Calculated properties

crystal	case	method	remark	result
gaseous AsHF	name: fluorohydridoarsenic	G0W0@ωB97X-D3(BJ)//ωB97X-D3(BJ)	not checked against measurements	vertical ionization energy from occupied level 7 (counted from the HOMO, degenerate levels as one) 20.1 eV; vertical ionization energy from occupied level 8 (counted from the HOMO, degenerate levels as one) 21.0 eV; vertical ionization energy from occupied level 9 (counted from the HOMO, degenerate levels as one) 36.3 eV
gaseous CrO2Me2	name: dimethyldioxochromium	G0W0@ωB97X-D3(BJ)//ωB97X-D3(BJ)	not checked against measurements	vertical ionization energy from occupied level 7 (counted from the HOMO, degenerate levels as one) 14.4 eV; vertical ionization energy from occupied level 8 (counted from the HOMO, degenerate levels as one) 14.7 eV; vertical ionization energy from occupied level 9 (counted from the HOMO, degenerate levels as one) 15.1 eV; vertical ionization energy from occupied level 10 (counted from the HOMO, degenerate levels as one) 15.1 eV; vertical ionization energy from occupied level 11 (counted from the HOMO, degenerate levels as one) 15.2 eV; vertical ionization energy from occupied level 12 (counted from the HOMO, degenerate levels as one) 22.7 eV
gaseous GeH2(NHMe2)	name: (dimethylamine)dihydridogermanium	G0W0@ωB97X-D3(BJ)//ωB97X-D3(BJ)	-	vertical ionization energy from occupied level 7 (counted from the HOMO, degenerate levels as one) 16.3 eV; vertical ionization energy from occupied level 8 (counted from the HOMO, degenerate levels as one) 17.6 eV; vertical ionization energy from occupied level 9 (counted from the HOMO, degenerate levels as one) 18.0 eV
gaseous ScEtCl2	name: dichloro(ethyl)scandium	G0W0@ωB97X-D3(BJ)//ωB97X-D3(BJ)	not checked against measurements	vertical ionization energy from occupied level 7 (counted from the HOMO, degenerate levels as one) 14.1 eV; vertical ionization energy from occupied level 8 (counted from the HOMO, degenerate levels as one) 15.8 eV; vertical ionization energy from occupied level 9 (counted from the HOMO, degenerate levels as one) 16.3 eV; vertical ionization energy from occupied level 10 (counted from the HOMO, degenerate levels as one) 20.7 eV; vertical ionization energy from occupied level 11 (counted from the HOMO, degenerate levels as one) 23.8 eV; vertical ionization energy from occupied level 12 (counted from the HOMO, degenerate levels as one) 24.4 eV